Computed values

When titanium diselenide [P63mc, no. 186] is calculated with r²SCAN+rVV10, the density of states within about 0.2 eV of the Fermi level is 0.269 states/eV per atom.

We ran PBEsol on V3TiC4 [Cmmm, no. 65] (remark: doubtful) and found that its energy of formation is -0.64 eV per atom.

When PtSnTe3S [P3m1, no. 156] is calculated with r²SCAN+D3(BJ), the density of states within about 0.2 eV of the Fermi level is 0.344 states/eV per atom.

We ran r2SCAN on AlBAsSb [Pmm2, no. 25] (+1% biaxial strain in the (001) plane) and found that its lowest optical phonon at the zone centre (negative if imaginary) is 90.54 cm⁻¹, its mean lattice thermal conductivity at 300 K is 46.53 W/(m K) and its mean lattice thermal conductivity at 300 K with a single isotope of each element is 48.66 W/(m K).